DFT results

r2SCAN predicts that the (11-3) face of double perovskite La2NiIrO6 (top layer O, then 3 O) has a surface energy σ of 1.32 J m⁻².
r2SCAN gives the (100) face of DyMoO4Cl (#12) (top layer O, then Cl and Mo) a surface energy σ of 0.52 J m⁻².
r2SCAN predicts that the (011) face of La2Ni2Zn (#71) (top layer La, then Ni) has a surface energy σ of 0.82 J m⁻².
r2SCAN+rVV10 gives the (001) face of Sn2H3CPO3Cl2 (#2) (top layer Cl, then Sn) a surface energy σ of 0.27 J m⁻².